{"compound": "Ir1 Si4 Ti3", "space_group": "Pm, No. 6", "system": "(001) plane strained biaxially by -1%", "method": "r²SCAN", "lattice parameter a [angstrom]": 4.865, "length of lattice vector b [angstrom]": 3.722, "c-axis lattice parameter [angstrom]": 6.302, "calculated density [g/cm3]": 6.524, "average nearest-neighbor distance ⟨dNN⟩ [angstrom]": 2.457, "shortest center-to-vertex distance in the Ir coordination polyhedron [angstrom]": 2.460}
{"compound": "Mo3 Nb1 Ni1 Ta1", "space_group": "Cmm2, No. 35", "method": "PET-OMat-S (machine-learned potential)", "G_VRH [GPa]": 68.07, "E_Hill [GPa]": 184.7, "Poisson's ratio (Voigt–Reuss–Hill average)": 0.356, "longitudinal sound speed in the polycrystalline material [km/s]": 5.290, "transverse elastic wave velocity in the polycrystal [km/s]": 2.498, "ΘD (elastic) [K]": 333.9}
{"compound": "CdI2-type tin(IV) selenide", "method": "PBE+D3(BJ)", "remark": "without LO-TO splitting", "top zone-centre optical mode [1/cm]": 240}
{"compound": "Ge1 Ni4 Si3", "space_group": "R3, No. 146", "system": "-2.25% equibiaxial strain in (10-10), other strain components zero", "method": "PBE", "average nearest-neighbor distance ⟨dNN⟩ [angstrom]": 2.356, "shortest center-to-vertex distance in the Ni coordination polyhedron [angstrom]": 2.331, "longest Ni–neighbour distance in the first coordination sphere [angstrom]": 2.851}
{"compound": "Hf1 Si4 Ta1 Ti2", "space_group": "Pmm2, No. 25", "system": "at a pressure of 3 GPa", "method": "PBE", "density of states within about 0.2 eV of the Fermi energy [states/eV per atom]": 0.582}
{"compound": "Mo3 Te8 W1", "space_group": "Pmm2, No. 25", "method": "rVV10", "harmonic average of the effective mass of holes over crystal directions [m₀]": 1.438, "G_VRH [GPa]": 27.07, "E_Hill [GPa]": 66.35, "Poisson's ratio (Voigt–Reuss–Hill average)": 0.226}
{"compound": "SnSiO4", "space_group": "Cmmm", "method": "MACE-MPA-0+D3(BJ) (machine-learned potential)", "volume per atom [Å³ per atom]": 10.1}
{"compound": "Zr2NiCo3", "space_group": "R-3m", "method": "MACE-MPA-0 (machine-learned potential)", "elastic modulus C44 [GPa]": 52.35, "Poisson's ratio (Voigt–Reuss–Hill average)": 0.351, "longitudinal sound speed in the polycrystalline material [km/s]": 5.478, "transverse elastic wave velocity in the polycrystal [km/s]": 2.626, "ΘD (elastic) [K]": 366.0}
{"compound": "A15 trichromium silicide", "system": "(111) plane strained biaxially by -1.2%", "method": "PBE", "density of states within about 0.2 eV of the Fermi energy [states/eV per atom]": 0.703, "energy relative to the unstrained structure [meV per atom]": 5.742, "average in-plane stress (tensile positive) [GPa]": -6.120}
{"compound": "S1 Se1 Zn2", "space_group": "P3m1, No. 156", "method": "rVV10", "conduction-band effective mass [m₀]": 0.12}
{"compound": "VH2 (vanadium dihydride)", "space_group": "Fm-3m, No. 225", "system": "constrained to the TiH2 lattice", "method": "WC", "density of states within about 0.2 eV of the Fermi energy [states/eV per atom]": 0.579, "average band velocity magnitude at EF [10⁵ m/s]": 2.987, "maximum atom-resolved spin moment [Bohr magnetons]": 0.000}
{"compound": "Hf1 La1 N1 O2", "space_group": "Pmma, No. 51", "system": "at a pressure of 12 GPa", "method": "revTPSS", "harmonic average of the effective mass of holes over crystal directions [m₀]": 0.556}